DFT results

compound, space group, system, theory, result
C3Si2, R3m, "biaxial ε∥ = -1%, (11-20) plane", PBEsol, ε⊥ (normal to the (11-20) plane) 0.396 %
ordered In0.5Al0.5As0.5Sb0.5, R3m, pressure: 1 GPa, PBE, relative change in volume ΔV/V0 -1.939 %
DyMn6Al6, Immm, -, PBE, E_form -0.25 eV/atom
Cd5S6Zn, R3, -, GLLB-SC, calculated lowest direct bandgap 2.583 eV